Computed values

We ran OFR2 on Pd on the Cu site (next to 3 Co, 6 Cu and 3 Ru) in Ru3Co7Cu4 [No. 156] (doped with 25% palladium) and found that its average DOS within approximately ±0.4 eV of the Fermi level is 0.930 states/eV per atom, its spin polarization around the Fermi energy is -32.54 %, its total magnetic moment per cell is 11.48 μ_B and its largest local magnetic moment (spin contribution) is 1.786 μ_B.

We ran HSE06 on a neutral missing Se atom (next to 1 Cd, 2 Pb and 3 Sn) in PbCdSn2Se4 [No. 2] (32-atom cell, chemical potentials of the pure elements) (remark: doubtful: it includes the strain energy of another functional's geometry) and found that its defect formation enthalpy ΔH_f is 1.92 eV.

We ran MACE-MPA-0 (machine-learned potential) on a substitutional Cu atom in hcp Ag [No. 194] (1/36 substitution) and found that its ΔE_sub is 0.36 eV.

When pyrochlore Sc2Si2O7 [No. 227] is calculated with SevenNet-0 (machine-learned potential), the B_0 is 243 GPa.

We ran HSE06 on the (010) surface of InGaAs2 [Pmc21] (7.2 Å film) and found that its calculated band-gap energy is 1.61 eV. Measurements on Ga0.5In0.5As (alloy, F-43m) find a band gap of 0.72 eV (polycrystal, 300 K, direct, n = 5e16 to 2.5e18 cm-3, photoconductivity).

We ran r²SCAN on Pt on the Rh site in MgRh2In [No. 225] (1/16 substitution) and found that its ΔE_sub is -0.50 eV.

When Si on the N site in Li7AuN2 [No. 65] (1/12 substitution) is calculated with PBEsol, the ΔE_sub is 1.66 eV.

When NiAu4 [I4/m] is calculated with r²SCAN-L (remark: doubtful: it includes the strain energy of another functional's geometry), the E_form is 0.08 eV atom⁻¹.